First-principles data

formula & space group & system & theory & remark & result \\
\hline
LiCaCl3 & R3c & neutral Li-on-Ca antisite, 40-atom cell, from the pure elements & DFT-r2SCAN & - & formation enthalpy 5.38 eV \\
FeTaGe & Pnma, no. 62 & (010) surface plane, 7.6 Å thick layer & DFT-PBEsol & - & mean distance to the closest neighbouring atom 2.411 Å; slab thickness between the outermost nuclei 6.315 Å; shortest interatomic distance 2.309 Å \\
MnPbLi₂Cl₆ & R3̄, no. 148 & - & DFT-r2SCAN & - & C33 50.46 GPa; C44 13.23 GPa; largest local spin magnetic moment μ_spin 4.559 μ_B; VRH Poisson's ratio 0.309; polycrystalline longitudinal sound velocity 3.730 km/s; polycrystalline transverse sound velocity 1.963 km/s \\
In₂AuBaGe & I4mm, no. 107 & (100) surface plane, 9.3 Å thick layer & DFT-r2SCAN & - & surface energy γ 0.68 J m-2 \\
Cu₂NiMo & P4mm, no. 99 & (110) surface plane, 3.7 Å thick layer & DFT (LDA) & doubtful: it includes the strain energy of another functional's geometry & surface energy γ 2.42 J m-2 \\
KCuS & Pnma & I substituting for S, 1 in 8 & MS0 & doubtful: it includes the strain energy of another functional's geometry & substitution energy 2.00 eV \\
Cr₅W & C2/m, no. 12 & (110) surface plane, 11.0 Å thick layer & HSE12s & - & average DOS within approximately ±0.2 eV of the Fermi level 0.526 states/eV per atom \\
InZrSb₂ & Amm2, no. 38 & - & DFT-PBEsol & - & bulk modulus B 81 GPa \\
strontium hafnium oxide & Cmcm, no. 63 & Er dopant on a Sr site (8-fold site), 12.5% Er substitution & DFT-PBEsol & doubtful & total spin magnetic moment of the cell 2.259 μ_B; largest local spin magnetic moment μ_spin 2.261 μ_B \\
Mg2ZrTiO6 & P21/c & - & DFT-HSE06 & - & mean interatomic distance between titanium and its 6 nearest neighbouring atoms 1.959 Å; mean interatomic distance between zirconium and its 6 nearest neighbouring atoms 2.083 Å \\
In₆Cu₇ & R3̄m, no. 166 & - & HSEsol & - & theoretical energy band gap 0.00 eV \\
BiIn₄AgNi₆ & Imm2, no. 44 & Au dopant on a Ni site (site 1 of 2), sublattice concentration 1/18 & r2SCAN+SOC & - & average DOS within approximately ±0.4 eV of the Fermi level 0.497 states/eV per atom \\
Pt₃NiNb₈ & I4mm, no. 107 & - & DFT-PBEsol & - & bulk modulus B 211 GPa \\
VCaB₄ & P6/mmm, no. 191 & (112̄0) surface plane, 9.1 Å thick layer & r2SCAN+rVV10 & - & work function Φ 3.40 eV \\
GaS & R-3m & V substituting for Ga, 1 in 14 & r2SCAN+D3(BJ) & - & total spin magnetic moment of the cell 2 μ_B; largest local spin magnetic moment μ_spin 1.790 μ_B \\
tetragonal GeP & I4mm & neutral P-on-Ge antisite, 32-atom cell & DFT-r2SCAN & - & mean outward displacement of first-shell atoms from the defect site -0.049 Å; displacement d_max of the most displaced host atom 0.152 Å \\
Sc5Sb4S & I4/mmm & - & PET-MAD-S 1.6 (machine-learned potential) & - & V/N 24.1 Å³ per atom \\
Au₂IrMg₃ & P4/mmm, no. 123 & (110) surface plane, 8.8 Å thick layer & r2SCAN+SOC & doubtful & average DOS within approximately ±0.2 eV of the Fermi level 0.437 states/eV per atom \\
orthorhombic potassium metaniobate & - & Ge dopant on a Nb site, sublattice concentration 1/8 & DFT (LDA) & doubtful: the moment doesn't fit the electron count, so bands are partly filled on this k-mesh & total spin magnetic moment of the cell 0.527 μ_B; largest local spin magnetic moment μ_spin 0.060 μ_B \\
CaF2-type cobalt disilicide & - & Cd dopant on a Si site, 6.25% Cd substitution & v2-sregTM & - & average DOS within approximately ±0.4 eV of the Fermi level 0.432 states/eV per atom \\
Cu2HgSnS2Te2 & C2 & neutral Cu interstitial, 32-atom cell & DFT-r2SCAN & - & displacement d_max of the most displaced host atom 0.470 Å \\
Al₂K₂O₃F₂ & C2/m, no. 12 & Ga dopant on an Al site, 25% Ga substitution & DD-RSH-CAM & - & theoretical largest gap near EF 8.848 eV; theoretical electronic gap between occupied and empty levels 8.848 eV \\
Fe₄MoHf & F4̄3m, no. 216 & neutral Mo vacancy, 24-atom cell, μi = μi(pure element) & DFT (LDA) & doubtful: it includes the strain energy of another functional's geometry & formation enthalpy 2.64 eV \\
Pt₅Se₈Te₂ & P3̄m1, no. 164 & - & HSEsol & - & average DOS within approximately ±0.4 eV of the Fermi level 0.222 states/eV per atom \\